{"formula": "Ba2SnO4 (dibarium stannate)", "sg": "Pbam", "xc": "r2SCAN+D3(BJ)", "reciprocal of the direction-averaged inverse hole effective mass [m₀]": 1.727}
{"formula": "BeAg2GeS4", "sg": "I-4", "xc": "TASK", "remark": "doubtful", "reciprocal of the direction-averaged inverse hole effective mass [m₀]": 0.920}
{"formula": "PbZn3S3Te", "sg": "P3m1", "xc": "r2SCAN+rVV10", "reciprocal of the direction-averaged inverse hole effective mass [m₀]": 0.352}
{"formula": "K2CdSnCl6", "sg": "R-3", "xc": "GGA-PBEsol", "reciprocal of the direction-averaged inverse hole effective mass [m₀]": 0.853, "G_VRH [GPa]": 8.09, "Young's modulus E in the Hill approximation [GPa]": 22.11, "C11 [GPa]": 46.07, "C12 [GPa]": 28.02, "C13 [GPa]": 20.65}
{"formula": "Cs5AuSOSe", "sg": "P4mm", "xc": "HSE06 hybrid DFT", "remark": "doubtful", "reciprocal of the direction-averaged inverse hole effective mass [m₀]": 2.183}
{"formula": "Pb5Se4Te", "sg": "I4/mmm", "xc": "BEEF-vdW", "reciprocal of the direction-averaged inverse hole effective mass [m₀]": 0.166}
{"formula": "CaZrP2O8", "sg": "C2/m", "xc": "DFT-LDA", "remark": "doubtful", "reciprocal of the direction-averaged inverse hole effective mass [m₀]": 3.529}
{"formula": "CsTlZrF6", "sg": "P312", "xc": "GGA-PBEsol", "remark": "doubtful", "reciprocal of the direction-averaged inverse hole effective mass [m₀]": 5.748}
{"formula": "K2NaLiZn2O4", "sg": "Cm", "xc": "r2SCAN meta-GGA", "remark": "doubtful", "reciprocal of the direction-averaged inverse hole effective mass [m₀]": 1.365}
{"formula": "LiAgPbF6", "sg": "P312", "xc": "r2SCAN meta-GGA", "remark": "doubtful", "reciprocal of the direction-averaged inverse hole effective mass [m₀]": 5.053}
{"formula": "YScS3", "sg": "C2/m", "xc": "r2SCAN+rVV10", "reciprocal of the direction-averaged inverse hole effective mass [m₀]": 1.033, "ΔE_mix vs. P-3m1 Sc2S3 and P-3m1 Y2S3 [meV per atom]": 16.30}
{"formula": "KNaSr2Br6", "sg": "R3", "xc": "DFT-LDA", "reciprocal of the direction-averaged inverse hole effective mass [m₀]": 0.999}
{"formula": "Mg2Hg2Te3Se", "sg": "Fmm2", "xc": "mBJ", "reciprocal of the direction-averaged inverse hole effective mass [m₀]": 0.329}
{"formula": "K2ZnO2", "sg": "I4/mmm", "xc": "OFR2", "remark": "doubtful", "reciprocal of the direction-averaged inverse hole effective mass [m₀]": 2.533}
{"formula": "KAlGe", "sg": "P-6m2", "xc": "r2SCAN+rVV10", "remark": "doubtful", "reciprocal of the direction-averaged inverse hole effective mass [m₀]": 0.438}
{"formula": "La2PtO2", "sg": "I4/mmm", "xc": "LDA (VWN)", "reciprocal of the direction-averaged inverse hole effective mass [m₀]": 0.361}
{"formula": "BaMgO2", "sg": "P4/nmm", "xc": "AM05", "remark": "doubtful", "reciprocal of the direction-averaged inverse hole effective mass [m₀]": 1.497}
{"formula": "ordered Hg0.5Zn0.5Se", "sg": "I-42d", "xc": "SCAN+rVV10", "reciprocal of the direction-averaged inverse hole effective mass [m₀]": 0.117}
{"formula": "Cs3BS3", "sg": "P6_3/m", "xc": "r2SCAN meta-GGA", "reciprocal of the direction-averaged inverse hole effective mass [m₀]": 2.868, "ω_max(Γ) of the simulation cell [cm^-1]": 799.4}
{"formula": "BeZnS2", "sg": "Cm", "xc": "r2SCAN meta-GGA", "reciprocal of the direction-averaged inverse hole effective mass [m₀]": 0.500, "ω_max(Γ) of the simulation cell [cm^-1]": 562.3}
{"formula": "Al4SeS3Cl4", "sg": "P1", "xc": "rVV10", "reciprocal of the direction-averaged inverse hole effective mass [m₀]": 1.357, "G_VRH [GPa]": 10.68, "Young's modulus E in the Hill approximation [GPa]": 27.08, "ω_max(Γ) of the simulation cell [cm^-1]": 542.6, "ΔE_mix vs. C2/m AlSCl and C2/m AlSeCl [meV per atom]": 2.264, "Hill-averaged Poisson ratio": 0.268}
{"formula": "FrCsKLaI6", "sg": "F-43m", "xc": "SG4", "remark": "doubtful", "reciprocal of the direction-averaged inverse hole effective mass [m₀]": 1.406}
{"formula": "Li2BeSnSe4", "sg": "I-4", "xc": "TM", "reciprocal of the direction-averaged inverse hole effective mass [m₀]": 0.544}
{"formula": "MgCdC2N4", "sg": "R-3m", "case": "1 + 1 superlattice", "xc": "vdW-DF", "reciprocal of the direction-averaged inverse hole effective mass [m₀]": 1.371, "G_VRH [GPa]": 24.54, "Young's modulus E in the Hill approximation [GPa]": 67.32, "C11 [GPa]": 110.5, "C12 [GPa]": 46.25, "C13 [GPa]": 66.79}